DFT-r2SCAN run on V2Mn3Ge (P-3m1) finished: largest atomic moment = 3.18 μB, magnetisation = 0.72 T, size of the spin polarisation at Fermi level = 80 %
r2SCAN+rVV10 run on CuHfSnO5 (P21/c) finished: largest atomic moment = 0.64 μB, magnetisation = 0.00 T, lead of parallel spins over the best other order = -19 meV per magnetic atom
DFT-HSE06 run on lanthanum copper titanium oxide La2CuTi2O8 (Cmmm) finished: largest atomic moment = 0.69 μB, magnetisation = 0.00 T, lead of parallel spins over the best other order = -160 meV per magnetic atom
DFT-r2SCAN run on Ti-Fe-Pd-Sn compound Ti4Fe2Pd3Sn4 (P42/nmc) (remark: the magnetic order is undecided) finished: largest atomic moment = 2.49 μB, magnetisation = 0.00 T, size of the spin polarisation at Fermi level = 0.00 %, lead of parallel spins over the best other order = 0.0 meV per magnetic atom
r2SCAN+rVV10 run on GaCrMoTe4 (P3) (remark: the magnetic order is undecided) finished: largest atomic moment = 3.88 μB, magnetisation = 0.25 T, size of the spin polarisation at Fermi level = 83 %, lead of parallel spins over the best other order = 0.0 meV per magnetic atom
DFT-r2SCAN run on V3(PO4)2 (C2/m) finished: largest atomic moment = 2.14 μB, magnetisation = 0.00 T, lead of parallel spins over the best other order = -325 meV per magnetic atom
DFT-r2SCAN run on ZrTiMn3Ni (R3m) finished: largest atomic moment = 3.21 μB, magnetisation = 0.91 T, size of the spin polarisation at Fermi level = 21 %
r2SCAN+U+rVV10 run on copper aluminum oxide CuAl2O4 (C2/m) finished: largest atomic moment = 0.70 μB, magnetisation = 0.00 T, lead of parallel spins over the best other order = -16 meV per magnetic atom
r2SCAN+U run on bismuth tungsten oxide BiWO4 (C2/m) finished: largest atomic moment = 0.41 μB, magnetisation = 0.00 T, size of the spin polarisation at Fermi level = 0.00 %, lead of parallel spins over the best other order = -59 meV per magnetic atom
r2SCAN+U run on NaCr2OF5 (Pmc21) finished: largest atomic moment = 2.31 μB, magnetisation = 0.00 T, lead of parallel spins over the best other order = -52 meV per magnetic atom
DFT-r2SCAN run on SrPrEuNbO6 (P-1) (remark: 4f moments left out) finished: largest atomic moment = 6.61 μB, magnetisation = 0.00 T, lead of parallel spins over the best other order = -2 meV per magnetic atom
DFT-r2SCAN run on ruthenium iridium oxide Ru2IrO5 (Pmn21) finished: largest atomic moment = 0.74 μB, magnetisation = 0.00 T, size of the spin polarisation at Fermi level = 0.00 %, lead of parallel spins over the best other order = -16 meV per magnetic atom
DFT-r2SCAN run on barium osmium oxide BaOs2O6 (P4/mmm) finished: largest atomic moment = 0.85 μB, magnetisation = 0.00 T, lead of parallel spins over the best other order = -170.9 meV per magnetic atom
r2SCAN+U run on scandium molybdenum oxide Sc3MoO6 (R-3) finished: largest atomic moment = 1.74 μB, magnetisation = 0.00 T, lead of parallel spins over the best other order = -2 meV per magnetic atom
DFT-r2SCAN run on LiMg2CoFeS5 (P1) (remark: the magnetic order is undecided) finished: largest atomic moment = 3.62 μB, magnetisation = 0.11 T, lead of parallel spins over the best other order = -157 meV per magnetic atom
DFT-PBEsol run on Co-Pd-Zn compound CoPdZn2 (Fm-3m) (remark: the magnetic order is undecided) finished: largest atomic moment = 0.13 μB, magnetisation = 0.02 T, size of the spin polarisation at Fermi level = 27 %, lead of parallel spins over the best other order = 0.0 meV per magnetic atom